Computed values

SiBCN glass (H atomic fraction 8%, model stoichiometry Si28B24N54C8H10), reaction Si-N + HF → Si-F + H-N of one molecule with one Si-N bond, at one 1.83 Å bond picked for a low product, with the attacked Si bonded to 3 N and 1 C, and the leaving N to 1 B and 2 Si at angles of 97° and 127° to the bond by rev-vdW-DF2 on r2SCAN+rVV10 geometries (remark: not checked against measurements; the glass is a bond-switching model; this glass's gap and easiest reactions may be those of defects) => initial-state energy (molecule next to the bond) referenced to the free gas and the bare glass -0.26 eV
amorphous silicon nitride with 20 at.% incorporated H (SiN:H, simulated as Si44N62H26), reaction Si-N + CH3OH → Si-OCH3 + H-N of one molecule with one Si-N bond, one representative bond, length 1.74 Å, reacting Si center with 1 H and 3 N neighbors, departing N with 3 Si at 111° and 126° relative to the bond by rev-vdW-DF2 on r2SCAN+rVV10 geometries (remark: not checked against measurements; the glass is a bond-switching model) => initial-state energy (molecule next to the bond) referenced to the free gas and the bare glass 1.55 eV
borophosphosilicate glass (Si28B6P4O75, B:P:Si = 3:2:14), reaction P-O + H2 → P-H + H-O of one molecule with one P-O bond, at a representative 1.56 Å P–O bond, attacked P coordinated by 4 O, leaving O by 1 P and 1 Si, P–O–Si angle 143° by PBE0-D3(BJ) on r2SCAN+rVV10 geometries (remark: not checked against measurements; the glass is a bond-switching model) => initial-state energy (molecule next to the bond) referenced to the free gas and the bare glass 0.26 eV
a-SiCN:H with 39 at.% H (modeled as Si36N22C28H54), reaction Si-H + HCl → Si-Cl + H2 of one molecule with one Si-H bond, one site selected for low TS energy, d(Si–H) = 1.5 Å, attacked Si with 1 H, 2 N and 1 C neighbors, leaving H with 1 Si by r2SCAN on r2SCAN+rVV10 geometries (remark: not checked against measurements; the glass is a bond-switching model) => initial-state energy (molecule next to the bond) referenced to the free gas and the bare glass 0.62 eV
hydrogenated amorphous silicon carbonitride (SiCN:H) with 21% H (modelled as Si46N32C26H28), reaction Si-H + NH3 → Si-NH2 + H2 of one molecule with one Si-H bond, at one 1.48 Å bond picked as typical, with the attacked Si bonded to 1 H, 1 N and 2 C, and the leaving H to 1 Si by rev-vdW-DF2 on r2SCAN+rVV10 geometries (remark: not checked against measurements; the glass is a bond-switching model; this glass's gap and easiest reactions may be those of defects) => initial-state energy (molecule next to the bond) referenced to the free gas and the bare glass -0.34 eV
hydrogenated amorphous silicon carbide (SiC:H) with 42% H (modelled as Si40C44H60), reaction Si-Si + H2 → Si-H + H-Si of one molecule with one Si-Si bond, at one 2.4 Å bond picked for a low transition state, with the attacked Si bonded to 3 C and 1 Si, and the leaving Si to 3 C and 1 Si at angles of 96°, 101° and 118° to the bond by r2SCAN+rVV10 (remark: not checked against measurements; the glass is a bond-switching model) => initial-state energy (molecule next to the bond) referenced to the free gas and the bare glass -0.11 eV
SiOCN glass (H atomic fraction 11%, model stoichiometry Si40O40N18C10H14), reaction Si-O + H2O → Si-OH + H-O of one molecule with one Si-O bond, at a typical Si–O–Si linkage of 120°, breaking bond 1.62 Å, target Si bonded to 3 O and 1 N, leaving O to 2 Si by rev-vdW-DF2 on r2SCAN+rVV10 geometries (remark: not checked against measurements; the glass is a bond-switching model) => initial-state energy (molecule next to the bond) referenced to the free gas and the bare glass -0.57 eV
amorphous phase of SiO2, reaction Si-O + H2S → Si-SH + H-O of one molecule with one Si-O bond, one bond selected for low E_TS, r = 1.64 Å, CN(attacked Si) = 4 O, CN(leaving O) = 2 Si, θ(Si–O–Si) = 128° by PBE0-D3(BJ) on r2SCAN+rVV10 geometries (remark: not checked against measurements; a learned potential made the glass) => initial-state energy (molecule next to the bond) referenced to the free gas and the bare glass -0.41 eV
organosilicate glass (SiCOH) with 25% of its bridges as Si-CH2-Si (Si32C16O48H32 model), reaction Si-C + H2 → Si-H + H-C of one molecule with one Si-C bond, one representative site, d(Si–C) = 1.86 Å, attacked Si bound to 2 O + 2 C, leaving C to 2 H + 2 Si, ∠Si–C–X = 107°, 110°, 115° by PBE0-D3(BJ) on r2SCAN+rVV10 geometries (remark: not checked against measurements; the glass is a bond-switching model) => initial-state energy (molecule next to the bond) referenced to the free gas and the bare glass -0.07 eV
phosphosilicate glass with one P to eight Si (modelled as Si32P4O74), reaction P-O + NH3 → P-NH2 + H-O of one molecule with one P-O bond, at one 1.58 Å bond picked for a low transition state, with the attacked P bonded to 4 O, and the leaving O to 2 P at an angle of 132° to the bond by r2SCAN+rVV10 (remark: not checked against measurements; the glass is a bond-switching model; other bonds change too) => initial-state energy (molecule next to the bond) referenced to the free gas and the bare glass -0.78 eV
OSG (SiCOH) with two methyl groups per three Si atoms (modeled as Si27C18O45H54), reaction Si-O + HCl → Si-Cl + H-O of one molecule with one Si-O bond, one site picked for a low-lying TS, d(Si–O) = 1.63 Å, ∠Si–O–Si = 140°, attacked Si bound to 3 O + 1 C, leaving O to 2 Si by r2SCAN+rVV10 (remark: not checked against measurements; the glass is a bond-switching model) => initial-state energy (molecule next to the bond) referenced to the free gas and the bare glass -0.39 eV
amorphous silicon oxycarbide with 9% C and no H (modelled as Si42C10O64), reaction Si-O + HCl → Si-Cl + H-O of one molecule with one Si-O bond, at one 1.68 Å bond picked for a low product, with the attacked Si bonded to 3 O and 1 C, and the leaving O to 2 Si at an angle of 125° to the bond by rev-vdW-DF2 on r2SCAN+rVV10 geometries (remark: not checked against measurements; the glass is a bond-switching model) => initial-state energy (molecule next to the bond) referenced to the free gas and the bare glass -0.47 eV